Ba3MgO4 [P-6m2, #187] / r2SCAN / theoretical direct band gap 2.68 eV
Ni3Fe5AlCr3O15N [Cm, #8] / r2SCAN / theoretical direct band gap 1.06 eV
Li2Mo4O4(OH)N3 [C2/m, #12] / r²SCANh / theoretical direct band gap 1.71 eV / mass per unit volume 6.01 g/cm³ / energy relative to competing phases 65 meV atom⁻¹
LiGd2HI4 [Pmma, #51] / HSE06 / theoretical direct band gap 0.76 eV
BaYZr2O5N [P1, #1] / HSE06 / theoretical direct band gap 4.41 eV
Li2Sc3AsS4 [R-3m, #166] / HSE06 / theoretical direct band gap 2.03 eV
TiTa3N6 [C2/m] / r2SCAN / theoretical direct band gap 0.35 eV
CaMgFeTe3 [Pmc21] / r2SCAN / theoretical direct band gap 0.59 eV
GdLuY2RuBr5 [P1, #1] / r²SCAN+U / theoretical direct band gap 0.23 eV
GaRuO4 [I41md, #109] / r²SCANh / theoretical direct band gap 1.22 eV / mass per unit volume 6.36 g/cm³ / energy relative to competing phases 15 meV atom⁻¹
polylithionite-1M (KLi2AlSi4O10F2) [C2, #5] / HSE06 / theoretical direct band gap 7.66 eV
Ca2Cu5Co4AuGe4O24 [P222, #16] / HSE06 / theoretical direct band gap 1.45 eV
Rb4Ge3SiTe6 [P21, #4] / HSE06 / theoretical direct band gap 2.09 eV / theoretical E_g^SOC 1.99 eV
rutile MnF2 [P42/mnm, #136] / HSE06 / theoretical direct band gap 4.85 eV / mass per unit volume 3.88 g/cm³ / energy relative to competing phases -235 meV atom⁻¹ [experiment: band gap = 9.0 eV (rutile), density = 3.922 g/cm³ (rutile, 298 K, pycnometry)]
MgSiF6 [R-3] / HSE06 / theoretical direct band gap 10.61 eV
MgOs2O6 [C2/m, #12] / HSE06 / theoretical direct band gap 1.73 eV